Simulation summary

Task: estimate the r2SCAN+rVV10 with HSE06 band edges result for BaTi2O5(001) contacted by Ag(111) (remark: this method failed a lab check: a barrier's change between two metals on one substrate).
Answer: electron barrier 0.932 eV and hole barrier 2.64 eV

Task: estimate the r2SCAN+rVV10 with HSE06 band edges result for the Pt(111)/orthorhombic perovskite-type NaTaO3(001) interface.
Answer: electron barrier 0.908 eV

Task: estimate the r2SCAN+rVV10 with HSE06 band edges result for AlInP2(100) [zincblende (110)] contacted by Ni3P(100) (remark: this method failed a lab check: a barrier's change between two metals on one substrate).
Answer: electron barrier 1.16 eV and hole barrier 1.03 eV

Q: What does r2SCAN+rVV10 with HSE06 band edges give for GaAs(110) contacted by TaC(100) (remark: this method failed a lab check: a barrier's change between two metals on one substrate)?
A: The electron barrier is 0.928 eV and the hole barrier is 0.378 eV.

Q: What does r2SCAN+rVV10 with HSE06 band edges give for monolayer SnS on Pd(100) (remark: the sheet didn't stay whole; this method failed a lab check: a barrier's change between two contacts, against spectra)?
A: The electron barrier is 0.853 eV and the hole barrier is 1.29 eV.

Q: What does r2SCAN+rVV10 with HSE06 band edges give for YOF(0001) contacted by RhSi(100), coincidence cell 2 (remark: this method failed a lab check: a barrier's change between two metals on one substrate)?
A: The electron barrier is 2.92 eV and the hole barrier is 3.74 eV.

Task: estimate the r2SCAN+rVV10 with HSE06 band edges result for cubic ZrO2(110) contacted by CuAl(11-2) (remark: this method failed a lab check: a barrier's change between two metals on one substrate).
Answer: electron barrier 0.357 eV and hole barrier 4.64 eV

Task: estimate the r2SCAN+rVV10 with HSE06 band edges result for Fm-3m Ir(110) on F-43m CdTe(110) (remark: this method failed a lab check: a barrier's change between two metals on one substrate).
Answer: electron barrier 0.0598 eV and hole barrier 1.23 eV

Q: What does r2SCAN+rVV10 with HSE06 band edges give for MgSc2S4(110) contacted by Cu2GeTe3(010) (remark: this method failed a lab check: a barrier's change between two metals on one substrate)?
A: The electron barrier is 1.17 eV and the hole barrier is 1.44 eV.

Task: estimate the r2SCAN+rVV10 with HSE06 band edges result for CaH2(001) contacted by Ni(110), coincidence cell 3 (remark: this method failed a lab check: a barrier's change between two metals on one substrate).
Answer: electron barrier 0.933 eV and hole barrier 3.20 eV

Task: estimate the r2SCAN+rVV10 with HSE06 band edges result for SrTe(100) contacted by TaN(10-10) [P-6m2] (remark: this method failed a lab check: a barrier's change between two metals on one substrate).
Answer: electron barrier 1.97 eV and hole barrier 0.230 eV

Task: estimate the r2SCAN+rVV10 with HSE06 band edges result for the Cu(001)/β-YF3-type YF3(010) interface.
Answer: electron barrier 3.64 eV